When a tantalum interstitial in β-Si₃N₄ (space group P6₃/m) (charge +3, spin 1, about S6 symmetry, nucleus: N with 3 Si at 1.78 to 1.80 Å and 1 Ta at 2.34 Å, 2.34 Å from the atom with the most spin, mean of 6 alike) is calculated with DD-PBE0 on HSE06 geometries, the ¹⁴N isotropic hyperfine coupling constant is -1.04 MHz, the dipolar hyperfine coupling T of ¹⁴N (A∥ = A_iso + 2T) is -0.37 MHz, the quadrupolar coupling constant C_Q for nitrogen-14 is -0.90 MHz and the integrated spin magnetization in the atom's Voronoi volume is 0.027 electrons.